Calculated properties

C4Nb3Zr3 (P3m1), at a pressure of 5 GPa
functional: TPSS
DOS near EF (about ±0.2 eV): 0.499 states/eV per atom

dyscrasite (Ag3Sb) (Pmm2)
functional: LDA
DOS near EF (about ±0.2 eV): 0.281 states/eV per atom
average electron speed at the Fermi level: 9.591 10⁵ m/s

Mo2S6Ti, ultrathin sheet
functional: PBE
DOS near EF (about ±0.2 eV): 0.223 states/eV per atom

Ag3Cu3Sn2 (R3m)
functional: LAK
DOS near EF (about ±0.2 eV): 0.220 states/eV per atom

S4WZr (P-6m2), biaxial ε∥ = -2%, (0001) plane
functional: PBE+D3(BJ)
remark: doubtful: the average over energy may be far from the value at the Fermi level itself, and can even change the other way
DOS near EF (about ±0.2 eV): 0.168 states/eV per atom

Si6TaVZr (P2)
functional: r²SCAN+rVV10
DOS near EF (about ±0.2 eV): 0.249 states/eV per atom

TaMoTe4, sheet
functional: PBEsol
DOS near EF (about ±0.2 eV): 0.729 states/eV per atom

Sr2Co2O5 (P4/mmm), no spin
functional: LDA+U
DOS near EF (about ±0.2 eV): 1.109 states/eV per atom